With DFT (LDA), we obtain for CrMnO4 [Cmcm] (remark: not the ground state) a max. atomic spin moment m_s of 4.314 μ_B. Calculations on a (11-20)-oriented surface of RbCeSe2 [R-3m] (4.3 Å film) with r2SCAN+SOC yield a max. atomic spin moment m_s of 0.973 μ_B and a maximum absolute local orbital moment of 0.206 μ_B. Calculations on the (11-20) surface of BaMnPtO6 [P312] (7.7 Å film) with PBEsol+SOC yield a max. atomic spin moment m_s of 2.513 μ_B and a maximum absolute local orbital moment of 0.031 μ_B. With DFT-HSE06, we obtain for Cs2UBr6 [Fm-3m] a max. atomic spin moment m_s of 2.064 μ_B.